Simulation summary

TiSi2 (Fddd, no. 70), Os impurity, Δμ_i ≤ 0 and vacancy E_f ≥ 0 as the only bounds on the rich limits, no limits from other compounds / DFT-r2SCAN (remark: this method missed its lab check) / equilibrium activation energy of diffusion by Ti vacancies, from its most stable site (Ti-rich): 8.29 eV / equilibrium activation energy of diffusion by Ti vacancies, from its most stable site (Si-rich): 6.66 eV
TiB2 (P6/mmm, no. 191), Be impurity, Δμ_i ≤ 0 and vacancy E_f ≥ 0 as the only bounds on the rich limits, no limits from other compounds / optB86b-vdW on r²SCAN geometries (remark: the same calculation in r2SCAN missed its lab check; may not be converged with the cell's size; this route is in doubt) / equilibrium activation energy of diffusion by Ti vacancies, from its most stable site (Ti-rich): 14.61 eV / equilibrium activation energy of diffusion by Ti vacancies, from its most stable site (B-rich): 6.71 eV
RuTi (Pm-3m, no. 221), Pd impurity, Δμ_i ≤ 0 and vacancy E_f ≥ 0 as the only bounds on the rich limits, no limits from other compounds / RPBE on r²SCAN geometries (remark: the same calculation in r2SCAN missed its lab check; may not be converged with the cell's size; this route is in doubt) / equilibrium activation energy of diffusion by Ti vacancies, from its most stable site (Ru-rich): 4.60 eV / equilibrium activation energy of diffusion by Ti vacancies, from its most stable site (Ti-rich): 8.84 eV
TiSi (Pnma, no. 62), Hf impurity, Δμ_i ≤ 0 and vacancy E_f ≥ 0 as the only bounds on the rich limits, no limits from other compounds / PBEsol on r²SCAN geometries (remark: the same calculation in r2SCAN missed its lab check) / equilibrium activation energy of diffusion by Ti vacancies, from its most stable site (Ti-rich): 6.94 eV / equilibrium activation energy of diffusion by Ti vacancies, from its most stable site (Si-rich): 5.23 eV